| compound | space group | theory | remark | enthalpy of mixing ΔH_mix from the I-42m end members Ni₃B and Co₃B [meV/atom] |
|---|---|---|---|---|
| Co5Ni7B4 | P1 | PBEsol | doubtful: the cells may differ in a second way, such as a distortion that only some of them made, so their differences needn't come from the stated change | 27.98 |